According to rev-vdW-DF2, the reaction CHOH* → COH* + H* on Al-terminated Ni2Al3(10-11) (remark: this method missed its lab check) has an ETS − EIS, with the adsorbed reactant as initial state of 1.50 eV. According to ωB97M-V/SMD//B3LYP-D4, the O–O-preserving pathway for Ti–N cleavage by H2O2(aq) in a Ti(OH)3-NHTi(OH)3 cluster representing the oxidized surface of titanium nitride (explicit solvation by 3 further H2O, 1 mol dm⁻³ etchant, mechanism in which the metal first coordinates the new ligand) (remark: this method missed its lab check; includes the metal's uptake of water; the metal may hold too few waters; forms with a further bridge, which can be much lower, were left out) has a ΔE_elec of the reactant complex vs. separated reactants of -111.8 kJ/mol, an electronic energy ΔE of the first TS (formation of the titanium-oxygen bond) with the isolated reactants as zero of -97.9 kJ/mol, an electronic energy ΔE of the second TS (transfer of H) measured from the separated reactants of -85.2 kJ/mol, a relative electronic energy of intermediate 2 with the bond uncleaved and a new ligand other than water at the metal center (separated reactants = 0) of -118.7 kJ/mol and a third-step (H transfer) transition-state electronic energy relative to the reactants at infinite separation of -108.2 kJ/mol. According to rev-vdW-DF2 with HSE06 band edges, Ti on Zn's site in Zn2SnO4 (P4122) (on the 4a site with 6 O neighbours at a mean 2.13 Å, with the pure elements as reservoirs) (remark: not checked against measurements) has a defect formation energy at mid-gap of -5.58 eV and a most stable charge state with the Fermi level at midgap of 2 e. According to HSE06 on r2SCAN geometries, an O atom (bonded to 1 Ga and 3 Zn; 3.62 Å from the defect) at an O vacancy (charge +2; the missing O was bonded to 2 Ga and 1 Zn; nearest metals Ga at 2.1 Å, Zn at 2.6 Å, Zn at 3.0 Å, Ga at 3.3 Å and Zn at 3.4 Å) in amorphous ternary oxide containing gallium and zinc in a mole ratio of 1 to 5 (remark: such values missed their lab check; a learned potential made the glass; the sign means little, as η is near 1) has a nuclear quadrupole coupling constant C_Q of ¹⁷O of -3.11 MHz. At the r2SCAN+rVV10//rev-vdW-DF2 level, the reaction Ir(cod)(Cp)* + O* → Ir(Cp)* + cyclo[CH(O)CH2CH2CHCHCH2CH2CH]* on Ir(211) (cod: 1,5-cyclooctadiene) (remark: the same calculation in rev-vdW-DF2 missed its lab check; an adsorbate's ring lies on the surface, and has nearly left its metal; the saddle is only one stage's, and another may be higher; the barrier may be far too high, as the path may not begin at the reactant's lowest pose; DFT didn't follow the whole path) shows an activation energy relative to the separately adsorbed reactants of 3.54 eV. According to binary-encounter-Bethe (BEB) theory on G0W0 levels//ωB97X-D3(BJ), gaseous PtBr (name: platinum monobromide) (remark: not checked against measurements) has a maximum total electron-impact ionization cross section of 12.1 Å² and an incident electron energy at maximum ionization cross section of 66 eV. At the DFT (PBEsol) level, a single Cr adatom on monolayer MoTe2 (remark: the same calculation in r2SCAN+rVV10 missed its lab check on metal adatoms; a closer site of lower spin may have been missed) shows an adatom adsorption energy, E_ads = E(slab+atom) − E(slab) − E(atom) of -1.269 eV. According to DD-PBE0 on HSE06 geometries, Al on Hf's site next to Zr on Hf's site in monoclinic HfO2 (P21/c) (charge 0, spin 1/2, about C1 symmetry, nucleus: O with 1 Al at 2.12 Å and 2 Hf at 2.29 Å, with the most spin) (remark: a lower, rearranged state exists) has an isotropic ¹⁷O hyperfine constant A_iso of -47.3 MHz, a ¹⁷O anisotropic hfi parameter (A∥ − a)/2 of -127 MHz, a ¹⁷O quadrupole coupling constant of -14.2 MHz and a ∫(ρ↑ − ρ↓) dV over the atom's Voronoi cell of 0.863 electrons. According to ωB97M-V//r2SCAN+rVV10, octafluorocyclobutane adsorbed on amorphous Al2O3 with 7.2 F per nm² (coverage 0.90 per nm², intact) (remark: not checked against measurements; one small patch, and a learned potential made the glass; the surface is metastable, as it has a lower form) has an adsorption energy (negative if bound) of -0.58 eV. At the DFT (r2SCAN) level, vacancy-assisted iron migration in rhodium silicide (Pnma) (at a Rh lattice site with a paired Rh vacancy, cell axes ordered b < a < c) shows a Bader charge of Fe in the lowest-energy configuration of 0.26 e, a local magnetic moment on Fe in the most stable configuration of 2.40 μB, a relaxation volume in the lowest-energy state of -6.0 Å3, a nearest iron-silicon separation in the lowest-energy state of 2.38 Å and a nearest iron-rhodium separation in the lowest-energy state of 2.76 Å. At the transition-state theory on rev-vdW-DF2//r2SCAN+rVV10 level, the reaction O-H* + Si2Cl6 → O-Si(SiCl3)Cl2* + HCl (first ligand exchange; SiCl3 = trichlorosilyl) on O-terminated TiN(111) (O in all next-layer N positions) with H on one O in three (A = 0.93 nm² per surface cell) (remark: r2SCAN+rVV10 missed its lab check on barriers) shows a log₁₀ of the first-order rate constant for reaction from the adsorbed state, in s⁻¹, at 300 °C of 3.4 and a log₁₀ of the first-order rate constant for reaction from the adsorbed state, in s⁻¹, at 400 °C of 4.6. According to TASK, C on O's site near the interface of amorphous HfO2 on amorphous InGa3Zn2O8 (1.9 Å into the amorphous InGa3Zn2O8 from interface 1) (remark: one site in one model; the glass itself may hold the carrier; includes a wider rearrangement of the stack; an unsure charge correction; the same calculation in HSE06 missed its lab check) has a +6/+4 trap level above the valence band edge of amorphous InGa3Zn2O8 of 2.49 eV. According to r2SCAN-D4/SMD//B3LYP-D4, Si-O bond cleavage in the Si(OH)3-OC2H5 cluster model of deposited SiO2 by the OH⁻ anion in aqueous solution (microsolvated by 3 extra waters, 1 mol/L etchant, associative route) (remark: this method missed its lab check) has a Gibbs energy change ΔG for forming the prereaction complex from the separated reactants at 25 °C of -14.5 kJ/mol, a ΔG‡(TS1) vs. separated reactants (Si–O formation, 25 °C) of 34.9 kJ/mol, a G_rel of the intermediate (adduct, 25 °C, separated reactants as reference) of 13.0 kJ/mol, a free energy of the second transition state (Si–O bond breaking) relative to the isolated reactants at 25 °C of 28.6 kJ/mol and a Gibbs free energy change from the separated reactants to the product complex at 25 °C of -20.0 kJ/mol. According to LAK with a full core hole on r2SCAN geometries, an O atom (neighbours Ga at 1.87 Å (which has 4 O), Zn at 1.99 Å (4 O), Zn at 2.02 Å (4 O), Zn at 2.26 Å (3 O); 3.45 Å from the defect) at an O vacancy (charge 0; the missing O was bonded to 4 Zn; nearest metals Zn at 1.6 Å, Zn at 1.8 Å, Zn at 1.8 Å, Zn at 2.9 Å and Zn at 3.1 Å) in amorphous In-Ga-Zn oxide (In:Ga:Zn = 1:3:6) (remark: such values missed their lab check; a learned potential made the glass) has an O K-edge absorption onset shift relative to the same atom without the defect of -0.32 eV and a shift in the center of gravity of the O K-edge absorption relative to the same atom without the defect of -0.10 eV. At the optB88-vdW//rev-vdW-DF2 level, SiHCl3 adsorbed on Ni-terminated δ-Ni2Si(100) (axes b < a < c) precovered with 22.9 Ni per nm² (in-plane cell area 1.05 nm²) (remark: the same calculation in rev-vdW-DF2 missed its lab check on clean surfaces; an adsorbed state may be short-lived; it may split as it lands) shows an adsorption energy E_ads (negative = bound) of -1.03 eV. At the ωB97X-D3(BJ) level, the transition state of the gas-phase protolysis WO2(OH)Cl + H2O → WO2(OH)2 + HCl (singlet path) shows an unsigned imaginary frequency νi of 743 1/cm and a q_Hirshfeld (first reactant fragment) of -0.10 e.